DFT results

Be4CuIr (F-43m)
functional: r2SCAN
bulk modulus: 190 GPa

TlSiTe2 (P-421c)
functional: r²SCAN+rVV10
bulk modulus: 16 GPa

ordered Cs0.5Rb0.5CO2 (P21/c)
functional: r²SCAN+rVV10
bulk modulus: 27 GPa

Cu8Pt3IrTe7I8 (Cm)
functional: r2SCAN
bulk modulus: 21 GPa

Ti2MnO6 (Cmmm)
functional: r2SCAN
bulk modulus: 239 GPa

Cs2Na2PbSi11As10P2 (Pm)
functional: r2SCAN
bulk modulus: 28 GPa

YSbSi2As8Te6 (P-1)
functional: r2SCAN
bulk modulus: 16 GPa

AcMg3Sb3 (R-3)
functional: r²SCAN+rVV10
bulk modulus: 42 GPa